Calculated properties

With LDA, we obtain for simple cubic tin (at 0.5 GPa) an electronic DOS in a window of about ±0.4 eV centered on the Fermi energy of 0.550 states/eV per atom.